First-principles data

Formula; Symmetry; Theory; Result
Al₃AgPd₄La₂; P4̄m2, no. 115; r2SCAN; "nearest-neighbour bond length d(Pd–Al) 2.49 Å; nearest-neighbour bond length d(Pd–Ag) 2.68 Å; nearest-neighbour bond length d(La–Pd) 3.27 Å"
AlZn₅Ag; C2/c, no. 15; r2SCAN; "distance between nearest zinc atoms 2.55 Å; nearest-neighbour bond length d(Zn–Al) 2.57 Å; nearest-neighbour bond length d(Ag–Zn) 2.60 Å"
PdAg₂K₃Cl₉; P3̄m1, no. 164; r2SCAN+rVV10; "nearest-neighbour bond length d(Pd–Cl) 2.39 Å; nearest-neighbour bond length d(Ag–Cl) 2.53 Å; nearest-neighbour bond length d(K–Cl) 3.36 Å"
In₄Ag₂Y₅; Pbam, no. 55; r2SCAN; "nearest-neighbour bond length d(Ag–In) 2.95 Å; nearest-neighbour bond length d(Y–Ag) 2.97 Å; nearest-neighbour bond length d(Y–In) 3.26 Å"
ZnAg₄Mg₂Ba; R3̄m, no. 166; r2SCAN; "nearest-neighbour bond length d(Ag–Zn) 2.58 Å; nearest-neighbour bond length d(Mg–Ag) 2.78 Å; nearest-neighbour bond length d(Ba–Ag) 3.52 Å"
MoBaSbO₆; P312, no. 149; r2SCAN+U; "nearest-neighbour bond length d(Mo–O) 1.98 Å; nearest-neighbour bond length d(Sb–O) 1.99 Å; nearest-neighbour bond length d(Ba–O) 2.75 Å"
Ru₂CuSr₆O₁₂; C2/m, no. 12; r2SCAN; "nearest-neighbour bond length d(Ru–O) 1.88 Å; nearest-neighbour bond length d(Cu–O) 2.00 Å; nearest-neighbour bond length d(Sr–O) 2.42 Å"
PdGa5; P21/m; r2SCAN; "nearest-neighbour bond length d(Pd–Ga) 2.53 Å; distance between nearest gallium atoms 2.55 Å"
UNiRbS₄; P2₁/m, no. 11; r2SCAN; "nearest-neighbour bond length d(Ni–S) 2.17 Å; nearest-neighbour bond length d(U–S) 2.59 Å; nearest-neighbour bond length d(Rb–S) 3.29 Å"
Fe₂Ca₂N₃; C2/m, no. 12; r2SCAN; "nearest-neighbour bond length d(Fe–N) 1.87 Å; nearest-neighbour bond length d(Ca–N) 2.37 Å"
IrLaCN; P4/nmm, no. 129; r2SCAN; "nearest-neighbour bond length d(C–N) 1.38 Å; nearest-neighbour bond length d(Ir–C) 2.24 Å; nearest-neighbour bond length d(La–N) 2.56 Å"
Y2Pt3AgGe4; P-4m2; r2SCAN; "nearest-neighbour bond length d(Pt–Ge) 2.42 Å; nearest-neighbour bond length d(Ag–Ge) 2.57 Å; nearest-neighbour bond length d(Y–Ge) 3.23 Å"
CsPbGaF6; P312; r2SCAN; "nearest-neighbour bond length d(Ga–F) 1.91 Å; nearest-neighbour bond length d(Pb–F) 2.45 Å; nearest-neighbour bond length d(Cs–F) 3.03 Å"
Ce₅C₂Br₉; Pnma, no. 62; r2SCAN+U; "distance between nearest carbon atoms 1.46 Å; nearest-neighbour bond length d(Ce–C) 2.28 Å; nearest-neighbour bond length d(Ce–Br) 2.90 Å"
MnMo₆V₅; Immm, no. 71; r2SCAN; "nearest-neighbour bond length d(Mo–Mn) 2.62 Å; nearest-neighbour bond length d(V–Mo) 2.62 Å"
Nb₃B₄; Immm, no. 71; r2SCAN; "distance between nearest boron atoms 1.81 Å; nearest-neighbour bond length d(Nb–B) 2.37 Å"
Sc₄SiSe₂S; P2/m, no. 10; r2SCAN; "nearest-neighbour bond length d(Sc–Si) 2.61 Å; nearest-neighbour bond length d(Sc–S) 2.64 Å; nearest-neighbour bond length d(Sc–Se) 2.76 Å"
PdAg₄F₅; I4/m, no. 87; r2SCAN; "nearest-neighbour bond length d(Pd–F) 2.07 Å; nearest-neighbour bond length d(Ag–F) 2.41 Å"
Au₈Pd₃; C2/m, no. 12; r2SCAN; "distance between nearest gold atoms 2.82 Å; nearest-neighbour bond length d(Pd–Au) 2.86 Å"
Ni₃Sb₂; Ibam, no. 72; r2SCAN; "distance between nearest nickel atoms 2.47 Å; nearest-neighbour bond length d(Ni–Sb) 2.50 Å"
AlBa₃O; Pm3̄m, no. 221; r2SCAN+rVV10; "nearest-neighbour bond length d(Ba–O) 2.72 Å; nearest-neighbour bond length d(Ba–Al) 3.85 Å"
TaNi2Te2Se; P21/m; r2SCAN+rVV10; "nearest-neighbour bond length d(Ni–Se) 2.38 Å; nearest-neighbour bond length d(Ni–Te) 2.51 Å; nearest-neighbour bond length d(Ta–Se) 2.58 Å"
Au₈Rh; I4/mmm, no. 139; r2SCAN; "distance between nearest gold atoms 2.84 Å; nearest-neighbour bond length d(Rh–Au) 2.86 Å"
Sn₄ZnAu₃Ba₂; P4̄m2, no. 115; r2SCAN; "nearest-neighbour bond length d(Au–Sn) 2.75 Å; nearest-neighbour bond length d(Zn–Sn) 2.79 Å; nearest-neighbour bond length d(Ba–Sn) 3.63 Å"
MgSmCsTe₃; Cmcm, no. 63; r2SCAN+rVV10; "nearest-neighbour bond length d(Mg–Te) 2.76 Å; nearest-neighbour bond length d(Sm–Te) 3.16 Å; nearest-neighbour bond length d(Cs–Te) 3.82 Å"
Al₂Pt₃Zr; P6₃/mmc, no. 194; r2SCAN; "nearest-neighbour bond length d(Pt–Al) 2.56 Å; nearest-neighbour bond length d(Zr–Pt) 2.86 Å"
C₅H₁₂GaN; P2₁/c, no. 14; r2SCAN+rVV10; "nearest-neighbour bond length d(H–C) 1.09 Å; nearest-neighbour bond length d(N–C) 1.48 Å; nearest-neighbour bond length d(H–Ga) 1.55 Å"
GaIrV₆; Pm3̄, no. 200; r2SCAN; "distance between nearest vanadium atoms 2.35 Å; nearest-neighbour bond length d(V–Ir) 2.65 Å; nearest-neighbour bond length d(V–Ga) 2.66 Å"
K2PmBiSe4; P2/m; r2SCAN+rVV10; "nearest-neighbour bond length d(Pm–Se) 2.95 Å; nearest-neighbour bond length d(Bi–Se) 2.96 Å; nearest-neighbour bond length d(K–Se) 3.28 Å"
C8H8O2; P-1; r2SCAN+rVV10; "nearest-neighbour bond length d(H–O) 1.01 Å; nearest-neighbour bond length d(C–H) 1.08 Å; nearest-neighbour bond length d(C–O) 1.24 Å; distance between nearest carbon atoms 1.38 Å"
Zr2ON2; Pnma; r2SCAN; "nearest-neighbour bond length d(Zr–N) 2.17 Å; nearest-neighbour bond length d(Zr–O) 2.26 Å"
SnAu₄Sc₅; P4/mmm, no. 123; r2SCAN; "nearest-neighbour bond length d(Sc–Au) 2.91 Å; nearest-neighbour bond length d(Sc–Sn) 3.12 Å"